1. cobalt–zinc telluride (110) interface: r2SCAN with HSE06 band edges (remark: this method failed a lab check: a barrier's change between two contacts on one III–V crystal; this method failed a lab check: a barrier's change between two nitrides or other such compounds on Si or Ge) n-type barrier height 1.23 eV, p-type barrier height 0.73 eV